{"compound": "BaInAlF6", "space_group": "#149", "method": "PET-MAD-S 1.6 (machine-learned potential)", "E_form [eV per atom]": -3.43}
{"compound": "Fe5Pt4Ni", "space_group": "#47", "system": "+2.4% biaxial strain in the (001) plane", "method": "PBEsol+DMFT", "calculated energy gap [eV]": 0.00}
{"compound": "CoMnNi4", "space_group": "Pm", "method": "PET-OMat-S (machine-learned potential)", "GH [GPa]": 77.98, "E_Hill [GPa]": 197.6, "Poisson's ratio from the Hill-averaged bulk and shear moduli": 0.267, "vL (polycrystal) [km s⁻¹]": 5.319, "speed of sound (shear waves, polycrystal) [km s⁻¹]": 2.999, "Debye temperature from elastic wave velocities [K]": 444.9}
{"compound": "C6H6N2O4S", "space_group": "#9", "system": "at 3 GPa", "method": "HSE06+D3", "calculated energy gap [eV]": 3.62}
{"compound": "Pt2Sn3", "space_group": "#11", "method": "DFT (r2SCAN)", "minimum first-shell distance around Pt [Å]": 2.660, "longest Pt bond length in the first coordination shell [Å]": 3.391}
{"compound": "Sc6C", "space_group": "#162", "method": "MS0", "average volume per atom [Å³/atom]": 22.6}
{"compound": "Ga5AlN3P3", "space_group": "#8", "method": "DFT-PBEsol", "average volume per atom [Å³/atom]": 15.2}
{"compound": "Al6AsSb5", "space_group": "#25", "method": "DFT-PBEsol", "electron band mass [m0]": 0.18}
{"compound": "SeO2", "space_group": "#26", "system": "+2% biaxial strain in the (010) plane", "method": "GAM", "mh* (harmonic average over directions) [m0]": 1.979, "median ħω of optical transitions [eV]": 6.883}
{"compound": "B3 BeS", "system": "-1.5% biaxial strain in the (111) plane", "method": "optPBE-vdW", "electron band mass [m0]": 0.38}
{"compound": "C5H5ClIN", "space_group": "P21/m", "system": "-2.25% uniaxial strain along [001], other dimensions held", "method": "MACE-MPA-0+D3(BJ) (machine-learned potential)", "remark": "doubtful: it relaxed to a cell whose proportions differ from the given one's by over 8%", "ΔE vs. the undeformed cell [meV/atom]": 0.941, "σ (uniaxial, tension positive) [GPa]": -0.857}
{"compound": "C3H5N9", "space_group": "P-1", "system": "+3% biaxial strain in the (001) plane", "method": "HSE06+D3", "lattice constant a [Å]": 5.035, "lattice constant b [Å]": 6.057, "lattice parameter c [Å]": 11.77, "mass density [g cm⁻³]": 1.608, "mean nearest-neighbor separation [Å]": 1.185, "minimum first-shell distance around N [Å]": 1.014}
{"compound": "SrCuSeF", "space_group": "#129", "system": "-1.5% biaxial strain in the (001) plane", "method": "DFT-PBEsol", "median ħω of optical transitions [eV]": 5.188, "ΔE vs. the undeformed cell [meV/atom]": 2.971, "half-trace of the in-plane stress tensor (compression negative) [GPa]": -1.658}
{"compound": "LaCoSi2", "space_group": "#63", "method": "MS-PBEl", "remark": "doubtful: it includes the strain energy of another functional's geometry", "E_form [eV per atom]": -0.66}
{"compound": "InGa6P3Sb4", "space_group": "#160", "method": "DFT (LDA)", "remark": "doubtful: it includes the strain energy of another functional's geometry", "E_form [eV per atom]": -0.13}
{"compound": "Sr3PbO4", "space_group": "#221", "method": "DFT (r2SCAN)", "electron band mass [m0]": 0.35}